Calculated properties

Compound	Space group	System	Method	Remark	Result
InGa2Al4N7	R3m	V_{Al}^0 defect (site 3 of 4), 42-atom cell	DSH	doubtful	calculated width of the largest electronic gap close to EF 0.803 eV
LuCu6O8	I4/mmm	-	PBEsol	-	density of electronic states g(E) within roughly 0.4 eV on either side of the Fermi level 0.453 states/eV per atom
Ti10Ga6C	P-31m	Zn substituting for Ga, 1 in 18	HISS	-	density of electronic states g(E) within roughly 0.4 eV on either side of the Fermi level 0.564 states/eV per atom
Mg2Pt4AlSi3	P-4m2	Si_{Mg}^0 defect, 40-atom cell, from the pure elements	r2SCAN	-	energy of formation 2.56 eV
Mn2FeB2	P4/mbm	-	BEEF-vdW	-	density of electronic states g(E) within roughly 0.2 eV on either side of the Fermi level 0.720 states/eV per atom; spin polarization near the Fermi level 24.39 %; largest local spin magnetic moment μ_spin 1.754 Bohr magnetons
Mg2AgO6I	R3	neutral Mg interstitial, 40-atom cell	MS2	-	calculated width of the largest electronic gap close to EF 0.993 eV; calculated energy gap between occupied and unoccupied states 0.902 eV
YNiSiN (100) surface	P4/nmm	7.2 Å film	mBEEF	doubtful: it includes the strain energy of another functional's geometry	specific surface energy 1.69 J m-2
Sc4Ni2ZnGa	R-3m	-	PET-OMat-S (machine-learned potential)	-	min. optical phonon freq. at Γ (imag. as negative) 55.89 cm⁻¹
RuRh2NiAl4	Amm2	-	r2SCAN	-	density of electronic states g(E) within roughly 0.4 eV on either side of the Fermi level 0.295 states/eV per atom
MgCd4SeTe4 (010) surface	Cm	4.5 Å film	PBEsol	-	specific surface energy 0.25 J m-2
Ta2VMo3 (101) surface	P4/mmm	6.0 Å film	r2SCAN	-	WF 3.78 eV
Ti4Co5Cu (101) surface	P4/mmm	8.7 Å film	r2SCAN+rVV10	doubtful	total magnetic moment per atom 0.35 μ_B/atom
Mn3Ni2 (101) surface	P4/mmm	10.8 Å film	HSE06	-	calculated band gap 0.00 eV
Hf4ZrS2Se8	P3m1	-	HSE06+D3(BJ)	-	calculated width of the largest electronic gap close to EF 0.782 eV; calculated energy gap between occupied and unoccupied states 0.782 eV
WPd4 (001) surface	I4/m	3.8 Å film	HISS+SOC	doubtful: it includes the strain energy of another functional's geometry	specific surface energy 1.94 J m-2
MoIr	-	(110) film, about 10 Å thick ({100} on the underlying cubic axes), with Cu for the outermost Ir	vdW-DF-cx	-	WF 4.31 eV
CePdP	P63/mmc	(11-20) surface, 4.1 Å film	r2SCAN	-	ionisation energy 3.61 eV
Mg2VI6	C2/m	-	HSE12	-	calculated band gap 4.29 eV
Sr3PdP4	Immm	Na_{Sr} defect (8-fold site), 1 in 12	r2SCAN+SOC	-	density of electronic states g(E) within roughly 0.4 eV on either side of the Fermi level 0.273 states/eV per atom
wolframite-type MgMoO4	-	Pd_{Mo} defect, 1 in 4	PBEsol	-	ΔE_sub 9.09 eV
orthorhombic RuB2	-	Si_{Ru} defect, 1 in 8	HSE06	-	ΔE_sub 3.44 eV
ScZrZn3 (010) surface	Cmcm	12.7 Å film	HSE06	doubtful: it includes the strain energy of another functional's geometry	specific surface energy 1.25 J m-2
MnAu3Al2	C2/m	Re_{Mn} defect, 1 in 6	BLYP	not the ground state	density of electronic states g(E) within roughly 0.4 eV on either side of the Fermi level 0.377 states/eV per atom; spin polarization near the Fermi level -10.25 %; total magnetic moment per cell 19.72 Bohr magnetons; largest local spin magnetic moment μ_spin 3.896 Bohr magnetons
Zn3SSe2 (010) surface	Cc	5.9 Å film	r2SCAN	-	specific surface energy 0.51 J m-2